First-principles data

Within PBEsol, chromium germanide (CrGe) (#198) (+1% biaxial strain in the (001) plane) is found to have a lowest q = 0 optical phonon frequency ν_opt (minus sign if imaginary) of 130.5 cm^-1.
Within PBEsol, Ba2GeO4 (Fddd) (on the lattice of Ba2SiO4) is found to have a lowest q = 0 optical phonon frequency ν_opt (minus sign if imaginary) of 31.69 cm^-1, an average high-frequency dielectric constant of 3.601 and a directionally averaged long-wavelength refractive index of 1.898. In the lab, unstrained Ba2GeO4 (orthorhombic, Pnma) shows a refractive index of 1.83 (at 589 nm, least principal value).